r²SCAN-D4//ωB97X-D3(BJ) predicts that gaseous MoCl3(PMe3)2⁺ (triplet, cation of: trichlorobis(trimethylphosphine)molybdenum) (remark: the singlet is spin-contaminated, so the true gap is probably about twice this) has a ΔE_elec(singlet − triplet) of 0.36 eV.
B2GP-PLYP-D3(BJ)//ωB97X-D3(BJ) predicts that gaseous SnBr⁻ (triplet, anion of: tin monobromide) (remark: the singlet is spin-contaminated, so the true gap is probably about twice this) has a ΔE_elec(singlet − triplet) of 0.24 eV.
r²SCAN-D4//ωB97X-D3(BJ) gives gaseous MoOCl(OtBu) (name: (tert-butoxo)chlorooxomolybdenum) (remark: the singlet is spin-contaminated, so the true gap may differ much) a ΔE_elec(singlet − triplet) of 0.14 eV.
B2GP-PLYP-D3(BJ)//ωB97X-D3(BJ) gives gaseous TiH2F⁻ (triplet, anion of: fluorodihydridotitanium) (remark: the singlet is spin-contaminated, so the true gap is probably about twice this) a ΔE_elec(singlet − triplet) of 0.26 eV.
r²SCAN-D4//ωB97X-D3(BJ) predicts that gaseous MoCp⁺ (triplet, cation of: (cyclopentadienyl)molybdenum) (remark: the singlet is spin-contaminated, so the true gap is probably about twice this) has a ΔE_elec(singlet − triplet) of 0.35 eV.
r²SCAN-D4//ωB97X-D3(BJ) gives gaseous Rh(OH)2⁻ (triplet, anion of: dihydroxorhodium) (remark: the singlet is spin-contaminated, so the true gap is probably about twice this) a ΔE_elec(singlet − triplet) of 0.38 eV.
B2GP-PLYP-D3(BJ)//ωB97X-D3(BJ) gives gaseous RhOI2⁻ (triplet, anion of: diiodooxorhodium) (remark: the singlet is spin-contaminated, so the true gap is probably about twice this) a ΔE_elec(singlet − triplet) of 0.21 eV.
B2GP-PLYP-D3(BJ)//ωB97X-D3(BJ) predicts that gaseous Ti(O)H⁻ (triplet, anion of: hydridooxotitanium) (remark: the singlet is spin-contaminated, so the true gap is probably about twice this) has a ΔE_elec(singlet − triplet) of 0.08 eV.
ωB97M-V//ωB97X-D3(BJ) gives gaseous Ir(N2)⁺ (triplet, cation of: (dinitrogen)iridium) (remark: the singlet is spin-contaminated, so the true gap is probably about twice this) a ΔE_elec(singlet − triplet) of 0.24 eV.
ωB97M-V//ωB97X-D3(BJ) gives gaseous TaF(OH)⁻ (triplet, anion of: fluoro(hydroxo)tantalum) (remark: the singlet is spin-contaminated, so the true gap is probably about twice this; a ground state's spin is unsure) a ΔE_elec(singlet − triplet) of 0.33 eV.
B2GP-PLYP-D3(BJ)//ωB97X-D3(BJ) gives gaseous Re(OH)4⁻ (triplet, anion of: tetrahydroxorhenium) (remark: the singlet is spin-contaminated, so the true gap is probably about twice this; a ground state's spin is unsure) a ΔE_elec(singlet − triplet) of 0.34 eV.
PBE0-D3(BJ)//ωB97X-D3(BJ) gives gaseous RhF(OH)⁺ (triplet, cation of: fluoro(hydroxo)rhodium) (remark: the singlet is spin-contaminated, so the true gap is probably about twice this) a ΔE_elec(singlet − triplet) of 0.26 eV.
ωB97M-V//ωB97X-D3(BJ) predicts that gaseous TiEt⁺ (triplet, rearranged, cation of: ethyltitanium) (remark: the singlet is spin-contaminated, so the true gap is probably about twice this) has a ΔE_elec(singlet − triplet) of 0.43 eV.
r²SCAN-D4//ωB97X-D3(BJ) gives gaseous W(O)H2 (name: dihydridooxotungsten) (remark: the singlet is spin-contaminated, so the true gap is probably about twice this) a ΔE_elec(singlet − triplet) of 0.19 eV.
B2GP-PLYP-D3(BJ)//ωB97X-D3(BJ) predicts that gaseous TaF2⁻ (triplet, anion of: tantalum difluoride) (remark: the singlet is spin-contaminated, so the true gap is probably about twice this; a ground state's spin is unsure) has a ΔE_elec(singlet − triplet) of 0.21 eV.
PBE0-D3(BJ)//ωB97X-D3(BJ) gives gaseous Ru(PMe3) (name: (trimethylphosphine)ruthenium) (remark: the singlet is spin-contaminated, so the true gap is probably about twice this) a ΔE_elec(singlet − triplet) of 0.19 eV.